Calculated properties

formula & symmetry & case & method & remark & result \\
\hline
electron attachment to an isolated SiCl(NH2) molecule with dissociation into neutral SiCl and the NH2⁻ anion & - & - & r2SCAN-D4//ωB97X-D3(BJ) & not checked against measurements & thermochemical reaction threshold ΔE(0 K) 3.78 eV \\
amorphous In-Ga-Zn oxide (In:Ga:Zn = 5:1:3) & - & In atom (bonded to 5 O; 3.59 Å from the defect) at an O vacancy holding two H (charge +2; as one H on metal and a hydroxyl; the missing O was bonded to 3 In and 1 Zn; nearest metals In at 2.0 Å, In at 2.5 Å, In at 2.6 Å, Zn at 2.6 Å and In at 3.6 Å) & LAK on r2SCAN geometries & such values missed their lab check, which had only other elements; a learned potential made the glass; the sign means little, as η is near 1 & ¹¹⁵In nuclear quadrupole coupling constant (C_Q) 184 MHz \\
gaseous Ru(CO)3 & - & - & ωB97M-V//PBE0-D3(BJ) & - & ground-state spin multiplicity 1 \\
dissociation of adsorbed Al(Me-amd)(CH3)2 into adsorbed Al(CH3)2 and adsorbed Me-amd on the Al/Co-terminated (110) surface of CoAl & - & Me-amd: N,N'-dimethylacetamidinate & r2SCAN+rVV10//rev-vdW-DF2 & this method puts whole depositions too far uphill; a bond is so stretched that an adsorbate may be little more than its pieces; the slab's lower magnetic state isn't used & reaction energy with each species adsorbed separately 0.25 eV \\
reaction Pb(OH)4⁺(g) → Pb(OH)3(g) + OH⁺(g) & - & - & ωB97M-V//ωB97X-D3(BJ) & not checked against measurements & 0 K dissociation energy 5.17 eV \\
Ta3N5 glass & - & reaction Ta-N + H2O → Ta-OH + H-N of one molecule with one Ta-N bond, at one 2.09 Å bond picked as typical, with the attacked Ta bonded to 5 N, and the leaving N to 4 Ta at angles of 97°, 99° and 148° to the bond, in the product & r2SCAN+rVV10 & a learned potential made the glass; other bonds change too; the attacked bond doesn't fully break & Bader charge on the attacked Ta atom 2.61 e; leaving N Bader charge -1.63 e; net atomic charge of the molecule's O from Bader analysis -1.31 e; partial charge (Bader) on the transferred H 0.48 e \\
amorphous In-Ga-Zn oxide (In:Ga:Zn = 1:1:2) & - & O atom (bonded to 1 In, 1 Ga and 2 Zn; 3.61 Å from the defect) at interstitial H (charge -1; as a hydroxyl; nearest metals Zn at 2.6 Å, Zn at 2.6 Å, Ga at 2.6 Å, Ga at 2.6 Å and In at 2.9 Å) & HSE06 on r2SCAN geometries & such values missed their lab check; a learned potential made the glass; metals trap two of the electrons, and in HSE06 such forms are almost never as stable as charge +1; includes a lasting rearrangement of the glass & nuclear quadrupole coupling constant C_Q of ¹⁷O 4.16 MHz \\
α-cristobalite SiO2(101) with 4.9 single silanols per nm² & - & C atom (in C9H17HfN2O3; bonded to H, 2 C and Hf; one of 5 alike) of the adsorbed product of the step O-Hf(C5H5)(NMe2)2* + O3 → O-Hf(C5H5)(NMe2)(NMeCH2-OOOH)* (earlier: HfCp(NMe2)3 binds at O-H and loses NMe2 as HNMe2), coverage 0.61 per nm² & PBEsol ΔSCF on r2SCAN+rVV10 geometries & not checked against measurements; the product may have lower forms & C 1s BE shift from gas-phase CpHf(NMe2)3 (reference atom: C bonded to H, 2 C and Hf) 0.33 eV \\
the gas-phase dissociative ionization e⁻ + NiPr → iPr + N⁺ + 2 e⁻ & - & parent molecule: isopropylnitrene & ωB97M-V//ωB97X-D3(BJ) & not checked against measurements & thermochemical reaction threshold ΔE(0 K) 17.67 eV \\
the gas-phase reaction ZnH(hmds) → Zn + SiMe3(NHSiMe3) & - & hmds: bis(trimethylsilyl)amido & transition-state theory on ωB97M-V//PBE0-D3(BJ) & not checked against measurements; spin-contaminated & log10[k∞(200 °C)/s⁻¹] -19.5; log10[k∞(300 °C)/s⁻¹] -13.7; log10[k∞(400 °C)/s⁻¹] -9.6 \\
clean (010)-oriented NiSi surface (Pnma convention, b shorter than a and c) & - & surface Si atom (bonded to 4 Ni and Si, and to O of the adsorbate; 0.1 Å above the adsorbate-free surface's top heavy atom) beside intact adsorbed O2, at a coverage of 0.89/nm² & RPBE ΔSCF on r2SCAN+rVV10 geometries & its lab check passed, but had no case like this; the thin slab distorts; the surface is metastable, as it has a lower form; at best metastable, as a reacted form is lower & Si 2p3/2 core-level binding energy (CLBE, Fermi-level reference, aligned to one measured peak) 99.74 eV; Si 2p3/2 CLS relative to the substrate component 0.06 eV \\
the reaction cyclo[C(CC)CCC(CH)CHCH]* → cyclo[C(C)CCC(CC)CHCH]* + H* on Ru(10-15) & - & - & r2SCAN+rVV10//rev-vdW-DF2 & not checked against measurements & reaction energy with each species adsorbed separately 0.10 eV \\
monoclinic HfO2 & P2_1/c & C(O)–C(O) pair, O site (4 × Hf, 2.14–2.25 Å) + O site (3 × Hf, 2.04–2.14 Å), q = 0 & r²SCAN & such values missed their lab check & O 1s XPS binding energy shift from the pristine host (initial-state approximation, one atom 2.7 Å away from the defect center) -0.24 eV; O 1s XPS binding energy shift from the pristine host (initial-state approximation, one atom 2.8 Å away from the defect center) -0.15 eV; O 1s XPS binding energy shift from the pristine host (initial-state approximation, one atom 2.9 Å away from the defect center) -0.06 eV; O 1s XPS binding energy shift from the pristine host (initial-state approximation, one atom 3.0 Å away from the defect center) -0.04 eV; initial-state chemical shift of the O 1s binding energy with respect to the defect-free host, averaged over 2 atoms located 3.2 Å from the center of the defect 0.07 eV; initial-state ΔEB(O 1s), defective minus perfect crystal, for a single atom 3.3 Å from the defect centre (lower signed value of 2 site types there) -0.04 eV \\
gas-phase electron-impact ion-pair formation H2NCH2CH2NH2 + e⁻ → CH2NH2⁺ + CH2NH2⁻ + e⁻ & - & parent molecule: ethylenediamine & PBE0-D3(BJ)//ωB97X-D3(BJ) & not checked against measurements & thermochemical reaction threshold ΔE(0 K) 10.12 eV \\
amorphous In-Ga-Zn-O (In:Ga:Zn = 10:1:1) & - & In atom (bonded to 6 O at 2.14 to 2.27 Å), pristine structure from quench run 4 & r²SCAN & such values missed their lab check, which had only other elements; a learned potential made the glass & ¹¹⁵In nuclear quadrupole coupling constant (C_Q) 164 MHz; quadrupolar asymmetry parameter ηQ 0.56 \\
reaction ZrCl4* → ZrCl3* + Cl* on Si-terminated ZrSi2(021) (axes c < a < b) & - & - & RPBE//rev-vdW-DF2 & the barrier may be too low, as DFT didn't follow the whole path; the top lies below the separated reactants or products & activation energy from the adsorbed reactant -0.02 eV; ETS − E(gas-phase reactant) 0.00 eV \\
process e⁻ + Ni(CO)(PH3) → Ni(PH3)⁻ + CO (DEA, gas phase) & - & - & B2GP-PLYP-D3(BJ)//ωB97X-D3(BJ) & not checked against measurements; the double hybrid and the other functionals disagree & thermochemical reaction threshold ΔE(0 K) 3.31 eV \\
Al & Fm-3m & H(i), energetically preferred site, H with 4 neighboring Al & r²SCAN & rough, from a coarse k-mesh & V_rel 3.0 Å^3 \\
gas-phase dissociative ionization e⁻ + GaMe3 → GaMe2 + CH3⁺ + 2 e⁻ & - & - & PBE0-D3(BJ)//ωB97X-D3(BJ) & not checked against measurements & thermochemical reaction threshold ΔE(0 K) 13.12 eV \\
the reaction CHCHCHCHC* → CHCHCHC* + CH* on Al/Ir-terminated IrAl(110) & - & - & harmonic transition-state theory on RPBE//rev-vdW-DF2 & - & decadic logarithm of the forward rate coefficient in s⁻¹ at 200 °C 2.0; decadic logarithm of the forward rate coefficient in s⁻¹ at 300 °C 4.0; decadic logarithm of the forward rate coefficient in s⁻¹ at 400 °C 5.4; lg(k_rev/s⁻¹) at 300 °C, site-normalised, unit coverages 3.2 \\
formation of cyclo[CCH2CCHCHCHCHCH]* and H* from cyclo[CCH2CHCHCHCHCHCH]* on the Si termination of PtSi(011) (lattice constants b < a < c) & - & - & harmonic transition-state theory on optB88-vdW//rev-vdW-DF2 & the same calculation in rev-vdW-DF2 missed its lab check on barriers & decadic logarithm of the forward rate coefficient in s⁻¹ at 200 °C -2.6; decadic logarithm of the forward rate coefficient in s⁻¹ at 300 °C 0.2; decadic logarithm of the forward rate coefficient in s⁻¹ at 400 °C 2.1; lg(k_rev/s⁻¹) at 300 °C, site-normalised, unit coverages 2.1 \\
Si & - & V(Si)–C(Si) pair, charge -1, spin 1/2, about Cs symmetry, nucleus: Si with 4 Si at 2.34 to 2.38 Å, 5.91 Å from the atom with the most spin, mean of 2 alike & PBEsol on HSE06 geometries & - & atomic spin population (Voronoi partitioning) 0.025 electrons \\
gaseous Hf(EtCp)(NMe2)3 & - & name: tris(dimethylamido)(ethylcyclopentadienyl)hafnium & binary-encounter-Bethe (BEB) theory on Hartree-Fock orbitals with an ωB97M-V threshold & not checked against measurements; Hartree-Fock's electronic state may differ from DFT's & electron-impact total ionization cross section (TICS) at 8 eV 0.226 Å²; electron-impact total ionization cross section (TICS) at 10 eV 1.27 Å²; electron-impact total ionization cross section (TICS) at 12 eV 2.98 Å²; electron-impact total ionization cross section (TICS) at 15 eV 6.55 Å²; electron-impact total ionization cross section (TICS) at 20 eV 15.5 Å²; electron-impact total ionization cross section (TICS) at 30 eV 29.1 Å² \\
P21/c monoclinic phase of HfO2 with Sn dopants occupying 6.25% of cation sites & - & epitaxially strained to the (111) plane of the polar phase at -2% biaxial strain, in its own lowest-energy orientation, single Hf30Sn2O64 SQS & DFT-LDA & not checked against measurements; the monoclinic phase is strongly distorted & average clamped static dielectric constant 19.7; clamped static ε⊥, with the long axis at approx. 55° and the twofold axis at approx. 55° to the film normal and the normal within its acute angle 19.2; average high-frequency dielectric constant ε∞ 4.95; lowest principal static dielectric constant at constant strain 14.6; middle principal static relative permittivity at fixed strain 19.3; highest principal component of the static clamped-strain permittivity 25.3 \\